Simulation summary

r2SCAN+rVV10 run on Rb2Zn3O4 [C2/c], (20-1) surface finished: surface energy σ = 0.74 J m⁻²
BEEF-vdW run on BaPd5 [P6/mmm] finished: atomic volume = 20.5 Å³ per atom
r²SCAN run on chalcopyrite CdSiAs2 [I-42d] finished: atomic volume = 23.9 Å³ per atom
r2SCAN+rVV10 run on Al1 N1 Zr2 [P6_3/mmc, #194] finished: atomic volume = 16.3 Å³ per atom
GGA-PBE run on La1 Re2 [Fd-3m, #227] finished: density ρ = 14.04 g cm⁻³, decomposition energy (negative if stable) = 166 meV/atom, cohesive energy Ec = 6.47 eV/atom, DOS at EF = 1.30 per eV per atom
Tsu-Esaki tunnelling with the PBEsol/HSE06 barrier and PBEsol band mass run on ZrN/HfO2/SiO2 structure (t_HfO2 = 1.8 nm, t_SiO2 = 0.7 nm) whose cap, oxygen, contact and second planes respectively contain 1 Zr, 3 vacant site(s), 4 vacant site(s) and 1 C finished: common logarithm of the gate leakage current per unit area = -3.06 A/cm²
HSE run on Hf1 La2 Se5 [Pbam, #55] finished: computed minimum direct band gap = 0.53 eV
r2SCAN+D4 run on alpha-hafnium nitride iodide finished: computed minimum direct band gap = 2.08 eV
HSE run on T-YTaO4 [I41/a] finished: computed band-gap energy = 6.07 eV; vs experimental value: YTaO4 (phase not stated): optical gap 5.2 eV (luminescence excitation spectrum)
r²SCAN run on Al2 Ge2 Ra1(20-21) surface [P-3m1, #164] finished: surface energy σ = 0.66 J m⁻²
GGA-PBE run on In1 Y2 [P6_3/mmc, #194] finished: computed band-gap energy = 0.00 eV
r²SCAN run on Pb2WO5 [C2/m] finished: density ρ = 7.98 g cm⁻³, decomposition energy (negative if stable) = 5 meV/atom, cohesive energy Ec = 5.35 eV/atom
r²SCAN run on RbCu4Sn2 [R-3m] finished: atomic volume = 21.6 Å³ per atom
Our DFT code (PBEsol) run on Si: silicon with 4 O added and 1 Si removed, structure c05ad8 finished: energy relative to the starting structure = -1.11 eV
r²SCAN run on SiC: 4H-SiC with 3 O added, structure 51ecd9 finished: energy relative to the starting structure = -0.16 eV
r²SCAN run on Nb4NiSn2Si [I4/mcm] (remark: the magnetic order is undecided) finished: maximum local magnetic moment = 0.25 Bohr magnetons, saturation magnetization = 0.02 T, magnitude of the spin polarisation P at the Fermi energy = 17 %, lowest energy among non-FM spin configurations, referenced to FM = 1 meV per magnetic atom
r2SCAN+rVV10 run on SrOsO5 [P4/nmm] finished: magnetic moment = 0.00 μB/atom
LDA against the same mixture run on Cr2N (dichromium nitride) [P-31m, #162], compare: mixture finished: formation energy with respect to competing phases (LDA) = -228 meV/atom
HSE run on Cl6 K1 Mg2 Na1 [R3, #146] finished: computed band-gap energy = 6.32 eV
r2SCAN+rVV10 run on F5 Na1 O2 Sn2 [C2/m, #12] (remark: or more) finished: mh* along the heaviest direction = 50 m0
r2SCAN+rVV10 run on Ag2 In1 Sc1(100) surface [Fm-3m, #225] finished: surface energy σ = 1.52 J m⁻²
r²SCAN run on β-gallium oxyhydroxide finished: εs = 11.9
r2SCAN, with faces that a learned potential relaxed and DFT didn't run on GdOF (gadolinium oxyfluoride) [R-3m, #166] finished: nanoparticle formation energy ΔEf at a size of 5 nm, using slab models relaxed only with a machine-learned interatomic potential = -4.012 eV/atom
VASP (RPBE) run on Pt/Re(0001) surface (T = 150 °C) finished: energy change of the most favourable swap with the second atomic layer = 0.14 eV, adsorbate–substrate stretch frequency of on-top CO = 441 1/cm, atop CO C-O stretch = 2065 1/cm, thermal desorption temperature = 290 K, CO coverage θ = 0.17 ML
r²SCAN run on Ga3 Hf3 Nb2(11-22) surface [P6_3/mcm, #193] finished: surface energy σ = 2.22 J m⁻²
r2SCAN+rVV10 run on Bi4 Se1 Sn2 Te1 [R3m, #160] finished: E_form = -0.15 eV/atom
r²SCAN run on Ca1 Cs3 H5 [P4/mmm, #123] finished: magnetic moment = 0.00 μB/atom
r2SCAN+rVV10 run on As2 Bi5 Nb1 O16 [P2, #3] finished: magnetic moment = 0.00 μB/atom
r²SCAN run on BaCu3Se3 [Cmcm] finished: atomic volume = 22.0 Å³ per atom
r2SCAN+rVV10 run on C1 Hf2 Tl3(0001) surface [P-3m1, #164] finished: surface energy σ = 0.45 J m⁻²
r2SCAN-D4 run on silicon in a silica zeolite of FER topology with 0 germanium atoms finished: −ΔE_ads(H2O) = 33.9 kJ mol⁻¹, −ΔE_ads(CH3CN) = 62.4 kJ mol⁻¹, PLD = 3.9 angstrom
GGA-PBE run on Ac1 Ni2(10-11) surface [P6/mmm, #191], no spin finished: surface energy σ = 0.90 J m⁻²